Simulation summary

Formula; Symmetry; System; Functional; Remark; Result
Rh₅CoAl₄; -; (110)-oriented film, about 8 Å thick, with Ni for the outermost Al; HSE06 hybrid DFT; -; magnetic moment per atom 0.73 Bohr magnetons per atom
HfPtSi; Pnma; Sn at the Pt position, 1 in 8; PET-OMat-S (machine-learned potential); -; substitution energy E_sub 3.51 eV
SrPb₂O₂BrCl; P-1; -; r2SCAN+rVV10; -; "directionally averaged hole effective mass (harmonic mean) 2.716 mₑ; excess enthalpy over a mechanical mixture of C2/m SrPb₂O₂Cl₂ and C2/m SrPb₂O₂Br₂ 1.713 meV per atom"
Al₅As₂Sb₃(010) slab; Cm; 4.2 Å film; r2SCAN meta-GGA; -; theoretical bandgap 1.90 eV
IrSn₄; -; (100)-oriented film, about 13 Å thick, with Ga for the outermost Sn; HSE06 hybrid DFT; -; workfunction 4.13 eV
β-RbCrCl₃(100) slab; C2/m; 6.0 Å film; DFT (PBEsol); not the ground state; surface energy γ 0.12 J/m2
MnN₄H₈Cl₂; C2/m; -; r2SCAN meta-GGA; -; largest atomic spin magnetic moment 4.444 μ_B
Sr₂CaZn₉; C2/m; -; DFT (PBEsol); doubtful: it relaxed to a cell whose proportions differ from the given one's by over 8%; "C33 107.2 GPa; C44 23.41 GPa; Hill-averaged Poisson ratio 0.312; polycrystalline longitudinal sound velocity 3.832 km s⁻¹; vt (polycrystal) 2.005 km s⁻¹; Debye temperature (elastic) 249.6 K"
In₂Ga₃AsSb₄; R3m; -; PET-MAD-S 1.6 (machine-learned potential); -; incompressibility 48 GPa
Pd2NiAu; R-3m; (11-20) surface, 4.1 Å film; r2SCAN meta-GGA; -; "mean NN distance 2.561 Å; vertical distance between the film's topmost and bottommost nuclei 2.905 Å; shortest interatomic distance 2.238 Å"
rock-salt ZnO; -; Pt at the Zn position, 1 in 27; DFT (PBEsol); -; substitution energy E_sub 3.92 eV
BaH5O3Br; P4/nmm; Te substituting for Br, 1 in 4; rVV10; -; "theoretical largest Eg near the Fermi energy 3.238 eV; theoretical HOMO-LUMO energy gap ΔEHL 0.000 eV"
Nb₄Rh(11-20) slab; R-3m; 9.1 Å film; r2SCAN-L; -; near-Fermi-level density of states (DOS, window half-width ≈ 0.2 eV) 1.070 states/eV per atom
Co₄Pd₃; Immm; -; MACE-MPA-0 (machine-learned potential); -; formation enthalpy 0.04 eV atom⁻¹
CaLa2Ni2; Cmmm; (100) surface, 8.3 Å film; HISS; -; workfunction 2.35 eV
Au₅Ag₄Ge(101) slab; P4/mmm; 8.6 Å film; MS-B86bl; doubtful: it includes the strain energy of another functional's geometry; surface energy γ 0.88 J/m2